Computed values

| Formula | Symmetry | Theory | Formation energy [eV per atom] |
|---|---|---|---|
| SnGe$_{2}$O$_{5}$ | P$\bar{1}$ | r²SCAN+rVV10 | -1.75 |
| TaTiCuO$_{5}$ | P2$_{1}$/c | r²SCAN | -2.65 |
| ZnCo$_{2}$Si | P$\bar{6}$m2 | r²SCAN | -0.11 |
| Co2Al2S5 | Pm | r²SCAN+rVV10 | -0.92 |